- NaLi$_2$Sb$_3$S$_6$ (C2/m): r2SCAN energy above hull 60 meV/atom, cohesive energy 3.20 eV/atom, density 3.80 g/cm³, formation energy with spin-orbit coupling -0.726 eV/atom
- Sc3RhAl3Si2 (P-62m): r2SCAN field gradient Vzz (Al) -2.30 ×10²¹ V/m², field gradient's asymmetry (Al) 0.57, quadrupole coupling size (Al) 8.16 MHz, highest NQR line (Al) 2.32 MHz, field gradient Vzz (Si) -2.04 ×10²¹ V/m², field gradient's asymmetry (Si) 0.00
- AgNi$_2$S$_4$ (Fd$\bar{3}$m): HSE06 sizes of the largest moments within atomic spheres (Ni) 0.94 μB, sizes of the largest moments within atomic spheres (S) 0.14 μB, sizes of the largest moments within atomic spheres (Ag) 0.10 μB
- LaPd$_8$Al$_4$ (I4/mmm): r2SCAN bulk modulus 144 GPa
- NaInF$_3$ (C2/m): r2SCAN electron effective mass 0.62 m_e
- Nb$_2$Rh$_9$Zn (P4/mmm): r2SCAN interband ε2 (0.5 eV) 68, interband ε2 (0.75 eV) 57, interband ε2 (1 eV) 60, interband ε2 (1.25 eV) 57, interband ε2 (1.5 eV) 46, interband ε2 (2 eV) 39
- Sc$_3$Ag$_2$Zn$_9$ (Immm): r2SCAN wavelength (dip in reflectance) 390 nm, reflectance (dip in reflectance) 43 %
- Sr$_2$RhPtN (P4/mmm): r2SCAN interband ε2 (3 eV) 8.5, interband ε2 (5 eV) 3.7